formula	symmetry	case	method	result
SnSi4C5	I-4m2	ε_biax = -0.75% in the (001) plane	GGA-PBE	unit cell dimension a 3.164 angstrom; cell parameter along the c axis 22.82 angstrom; crystallographic density D_x 4.233 g/cm³; mean nearest-neighbor separation 1.927 angstrom; minimum first-shell distance around C 1.892 angstrom; longest C bond length in the first coordination shell 2.131 angstrom
Si6CGe5	P3m1	P = 4 GPa	GGA-PBE	unit cell dimension a 3.785 angstrom; cell parameter along the c axis 18.63 angstrom; crystallographic density D_x 3.904 g/cm³; mean nearest-neighbor separation 2.265 angstrom; minimum first-shell distance around Si 1.896 angstrom; longest Si bond length in the first coordination shell 2.385 angstrom
MnPtGe	P-62m	-	GGA-PBE	unit cell dimension a 6.611 angstrom; cell parameter along the c axis 3.685 angstrom
TiPd4AuZn2	R-3m	-	GGA-PBE	unit cell dimension a 4.418 angstrom; cell parameter along the c axis 21.93 angstrom; crystallographic density D_x 10.77 g/cm³; mean nearest-neighbor separation 2.631 angstrom